According to DFT-r2SCAN, Cu2AuGaSe4 (I-42m) has a volumetric mass density of 6.631 g/cm3, an average nearest-neighbor distance of 2.411 Å, a lattice parameter along the a axis of 5.674 Å, a unit-cell parameter c of 11.04 Å and a mean distance between the copper site and the 4 closest atoms of 2.386 Å.